Simulation summary

We ran DFT-LDA on Ag2Hg [No. 194] (remark: doubtful: it includes the strain energy of another functional's geometry) and found that its total energy with respect to the P6/mmm structure is -35.36 meV atom⁻¹.
We ran DFT-LDA on titanium (Ti) [No. 139] (remark: doubtful: it includes the strain energy of another functional's geometry) and found that its total energy with respect to the P6/mmm structure is 98.01 meV atom⁻¹.
We ran MACE-MPA-0 (machine-learned potential) on Cd2Bi [No. 194] and found that its total energy with respect to the P6/mmm structure is 1.74 meV atom⁻¹.